DFT results

Formula  Symmetry  Case  Theory  Result
NiAg<sub>5</sub>  #65  +1.5% biaxial strain in the (001) plane, other dimensions held  EAM (force field)  E<sub>strained</sub> − E<sub>unstrained</sub> 5.267 meV/atom; mean in-plane stress (negative in compression) 3.339 GPa
AlGaTe<sub>3</sub>  #9  +2% biaxial strain in the (100) plane  DFT (LDA)  E<sub>strained</sub> − E<sub>unstrained</sub> 4.605 meV/atom; mean in-plane stress (negative in compression) 1.217 GPa
Zr<sub>2</sub>TiPt<sub>3</sub>GeSi<sub>2</sub>  #44  +2.25% shear strain between [010] and [001]  DFT-PBEsol  E<sub>strained</sub> − E<sub>unstrained</sub> 2.331 meV/atom; stress in shear 1.825 GPa
LuSbI6  C2  +2% biaxial strain in the (001) plane, other dimensions held  optB88-vdW  E<sub>strained</sub> − E<sub>unstrained</sub> 3.291 meV/atom; mean in-plane stress (negative in compression) 0.601 GPa
zinc-blende BP  -  -1.2% biaxial strain in the (111) plane  DFT-PBEsol  E<sub>strained</sub> − E<sub>unstrained</sub> 5.426 meV/atom; mean in-plane stress (negative in compression) -5.745 GPa
delafossite ScCuO<sub>2</sub>  #166  -3.6% uniaxial strain along [0001], other dimensions held  DFT-PBEsol  E<sub>strained</sub> − E<sub>unstrained</sub> 21.70 meV/atom; tension-positive uniaxial stress -15.27 GPa
Sn4Ge7Si  P3m1  -3% biaxial strain in the (0001) plane  GFN1-xTB (tight binding)  E<sub>strained</sub> − E<sub>unstrained</sub> 15.13 meV/atom; mean in-plane stress (negative in compression) -2.679 GPa
monoclinic WO<sub>3</sub>  #14  -3% uniaxial strain along [100]  DFT-r2SCAN  E<sub>strained</sub> − E<sub>unstrained</sub> 1.177 meV/atom; tension-positive uniaxial stress -2.748 GPa
Sr2Ga2Al2TeS7  Cm  -1.2% uniaxial strain along [100]  PET-OMAD-S (machine-learned potential)  E<sub>strained</sub> − E<sub>unstrained</sub> 0.540 meV/atom; tension-positive uniaxial stress -0.605 GPa
MgCu<sub>2</sub>SiSeTe<sub>3</sub>  #8  +2.25% biaxial strain in the (001) plane, other dimensions held  DFT-PBEsol  E<sub>strained</sub> − E<sub>unstrained</sub> 9.683 meV/atom; mean in-plane stress (negative in compression) 2.552 GPa
SrPdAuSi<sub>2</sub>  #119  -2.4% uniaxial strain along [110]  MACE-MPA-0 (machine-learned potential)  E<sub>strained</sub> − E<sub>unstrained</sub> 2.532 meV/atom; tension-positive uniaxial stress -1.776 GPa
KNaTl<sub>2</sub>I<sub>4</sub>  #10  +3% uniaxial strain along [100]  DFT-r2SCAN  E<sub>strained</sub> − E<sub>unstrained</sub> 1.449 meV/atom; tension-positive uniaxial stress 0.381 GPa